Calculated properties

## BH₃-adsorbed hydroxylated m-ZrO₂ (-111) surface, 4.5 bridging OH groups/nm², associative (non-dissociative) adsorption at 0.75 nm⁻²
r²SCAN+rVV10 results
remark: a bond of the surface opens
d_min(H_ads-Zr_surf): 2.25 angstrom
d_min(B_ads-O_surf): 1.49 angstrom
largest Δr(B–H) upon adsorption: 0.074 angstrom